crystal, space group, functional, frequency of the lowest Γ-point optical mode (negative values denote imaginary frequencies) [cm^-1]
tetragonal GdSnS, #129, r2SCAN, -28.67